Simulation summary

We ran rev-vdW-DF2 on a sheet of ScIn2Se4 in R-3m (2 layers) and found that its work function φ is 4.3 eV.

We ran DFT (r2SCAN) on the (100) surface of Rh2Si in Pnma, #62 (5.4 Å film) and found that its work function φ is 4.4 eV.